Computed values

Q: What does r²SCAN+rVV10 shifted to the HSE06 gap give for SbOF3 (Immm)?
A: The refractive index at 589 nm for light polarized along a is 1.71, the index of refraction for b-polarized light (589 nm) is 1.60 and the refractive index along the c axis at 589 nm is 1.65.

Task: estimate the r²SCAN+rVV10 shifted to the HSE06 gap result for PaTl2CsBr8 (P2/m).
Answer: n (λ = 589 nm, E at 17° to a) 2.02, refractive index (589 nm, 39° from c) 2.06 and index of refraction for b-polarized light (589 nm) 2.15

Q: What does r²SCAN shifted to the HSE06 gap + spin-orbit coupling give for Ba3BiB3O9 (R-3)?
A: The ordinary-ray index of refraction at a wavelength of 589 nm is 1.92 and the refractive index along the c axis at 589 nm is 1.97.

Q: What does r²SCAN shifted to the HSE06 gap give for VCaSbO6 (P-31c)?
A: The ordinary-ray index of refraction at a wavelength of 589 nm is 2.34 and the refractive index along the c axis at 589 nm is 2.16.

Task: estimate the r²SCAN+rVV10 shifted to the HSE06 gap result for C16H26B2N2O8 (P1).
Answer: n (λ = 589 nm, E at 20° to b) 1.56, refractive index (589 nm, 41° from c) 1.72 and n (λ = 589 nm, E at 48° to a) 1.75

Task: estimate the r²SCAN shifted to the HSE06 gap result for Y3Ag3TeS8 (R-3m).
Answer: ordinary-ray index of refraction at a wavelength of 589 nm 3.20 and refractive index along the c axis at 589 nm 2.84

Q: What does r²SCAN+rVV10 shifted to the HSE06 gap give for C12H4Cl4S4 (P21/c)?
A: The n (λ = 589 nm, E at 22° to a) is 1.78, the index of refraction for b-polarized light (589 nm) is 2.24 and the refractive index (589 nm, 26° from c) is 2.27.

Q: What does r²SCAN shifted to the HSE06 gap give for NpAg2O4 (C2/m)?
A: The refractive index along the c axis at 589 nm is 2.42, the refractive index at 589 nm normal to the bc plane is 2.70 and the index of refraction for b-polarized light (589 nm) is 2.76.

Task: estimate the r²SCAN+U+rVV10 shifted to the HSE06 gap result for CrSb2F12 (P-1).
Answer: refractive index (589 nm, 20° from c) 1.51, n (λ = 589 nm, E at 14° to b) 1.52 and n (λ = 589 nm, E at 45° to a) 1.61

Task: estimate the r²SCAN+rVV10 shifted to the HSE06 gap result for SmK3As2S8 (C2/c).
Answer: n (λ = 589 nm, E at 31° to a) 2.13, refractive index (589 nm, 57° from c) 2.22 and index of refraction for b-polarized light (589 nm) 2.26

Task: estimate the r²SCAN shifted to the HSE06 gap result for ZnLa2BaO5 (I4/mcm).
Answer: ordinary-ray index of refraction at a wavelength of 589 nm 2.08 and refractive index along the c axis at 589 nm 2.06

Task: estimate the r²SCAN+rVV10 shifted to the HSE06 gap result for C14H10Br2Cu2N4 (C2/c).
Answer: refractive index (589 nm, 10° from c) 1.54, index of refraction at 589 nm approximately perpendicular to the bc-plane 1.75 and index of refraction for b-polarized light (589 nm) 2.28

Q: What does r²SCAN+U shifted to the HSE06 gap give for RbUReO6 (Imm2)?
A: The refractive index at 589 nm for light polarized along a is 0.14, the index of refraction for b-polarized light (589 nm) is 2.31 and the refractive index along the c axis at 589 nm is 2.27.

Q: What does r²SCAN+U+rVV10 shifted to the HSE06 gap give for VCd2CsCl8 (P-1)?
A: The n (λ = 589 nm, E at 28° to a) is 1.79, the refractive index (589 nm, 50° from c) is 1.86 and the refractive index (589 nm, 42° from c) is 1.88.

Task: estimate the r²SCAN shifted to the HSE06 gap result for La3NpO8 (Cmcm).
Answer: refractive index at 589 nm for light polarized along a 2.23, index of refraction for b-polarized light (589 nm) 2.22 and refractive index along the c axis at 589 nm 2.23

Q: What does r²SCAN+rVV10 shifted to the HSE06 gap give for Y2CeCs3Te6 (C2/m)?
A: The refractive index at 589 nm normal to the ab plane is 2.29, the index of refraction for b-polarized light (589 nm) is 2.40 and the refractive index at 589 nm for light polarized along a is 2.40.

Q: What does r²SCAN+rVV10 shifted to the HSE06 gap give for ordered Ba0.25Ca0.75S (P63/mmc)?
A: The ordinary-ray index of refraction at a wavelength of 589 nm is 2.22 and the refractive index along the c axis at 589 nm is 2.26.

Task: estimate the r²SCAN+rVV10 shifted to the HSE06 gap result for C6H3KN8O9 (P-1).
Answer: n (λ = 589 nm, E at 37° to b) 1.64, refractive index (589 nm, 45° from c) 2.04 and n (λ = 589 nm, E at 49° to a) 2.18

Task: estimate the r²SCAN shifted to the HSE06 gap result for CdCeK2O4 (P2/m).
Answer: refractive index (589 nm, 36° from c) 1.85, index of refraction for b-polarized light (589 nm) 1.98 and n (λ = 589 nm, E at 18° to a) 2.02

Task: estimate the r²SCAN+U shifted to the HSE06 gap result for MnPbSr2O6 (P21/c).
Answer: refractive index at 589 nm normal to the ab plane 2.82, refractive index at 589 nm for light polarized along a 2.85 and index of refraction for b-polarized light (589 nm) 2.85

Task: estimate the r²SCAN shifted to the HSE06 gap + spin-orbit coupling result for LaLiSbH (P4/nmm).
Answer: ordinary-ray index of refraction at a wavelength of 589 nm 4.29 and refractive index along the c axis at 589 nm 3.67

Task: estimate the r²SCAN+U shifted to the HSE06 gap result for SnPa2CoO8 (Cmmm).
Answer: refractive index at 589 nm for light polarized along a 2.02, index of refraction for b-polarized light (589 nm) 2.15 and refractive index along the c axis at 589 nm 2.16

Q: What does r²SCAN+U shifted to the HSE06 gap give for Sn2VF6 (C2/c)?
A: The n (λ = 589 nm, E at 33° to a) is 1.86, the index of refraction for b-polarized light (589 nm) is 1.87 and the refractive index (589 nm, 46° from c) is 1.91.

Task: estimate the r²SCAN+U+rVV10 shifted to the HSE06 gap result for CaMnSn2Br8 (P2/m).
Answer: index of refraction for b-polarized light (589 nm) 2.25, n (λ = 589 nm, E at 35° to a) 2.26 and refractive index (589 nm, 35° from c) 2.28

Q: What does r²SCAN+rVV10 shifted to the HSE06 gap give for In3SeBr7 (P3m1)?
A: The ordinary-ray index of refraction at a wavelength of 589 nm is 2.24 and the refractive index along the c axis at 589 nm is 2.20.

Task: estimate the r²SCAN shifted to the HSE06 gap result for Cu2HfSeS2 (C2/m).
Answer: n (λ = 589 nm, E at 40° to a) 3.26, index of refraction for b-polarized light (589 nm) 3.35 and refractive index (589 nm, 47° from c) 3.55

Q: What does r²SCAN+rVV10 shifted to the HSE06 gap give for InBa3As3 (Cmce)?
A: The refractive index at 589 nm for light polarized along a is 3.63, the index of refraction for b-polarized light (589 nm) is 3.52 and the refractive index along the c axis at 589 nm is 3.53.

Task: estimate the r²SCAN shifted to the HSE06 gap result for La2O2CN2 (P-3m1).
Answer: ordinary-ray index of refraction at a wavelength of 589 nm 1.90 and refractive index along the c axis at 589 nm 2.23

Task: estimate the r²SCAN shifted to the HSE06 gap result for IrSiSe (P21/c).
Answer: refractive index (589 nm, 10° from c) 4.12, n (λ = 589 nm, E at 12° to a) 4.46 and index of refraction for b-polarized light (589 nm) 4.59

Task: estimate the r²SCAN+U shifted to the HSE06 gap result for NaFe2Mo2O8(OH)·H2O (Cm).
Answer: index of refraction for b-polarized light (589 nm) 2.02, refractive index (589 nm, 5° from c) 2.08 and index of refraction at 589 nm approximately perpendicular to the bc-plane 2.13

Q: What does r²SCAN+rVV10 shifted to the HSE06 gap give for CsLi2As (Pmmn)?
A: The refractive index at 589 nm for light polarized along a is 2.62, the index of refraction for b-polarized light (589 nm) is 2.97 and the refractive index along the c axis at 589 nm is 2.98.

Q: What does r²SCAN+rVV10 shifted to the HSE06 gap give for ThLiKSe3 (Cmcm)?
A: The refractive index at 589 nm for light polarized along a is 2.56, the index of refraction for b-polarized light (589 nm) is 2.33 and the refractive index along the c axis at 589 nm is 2.48.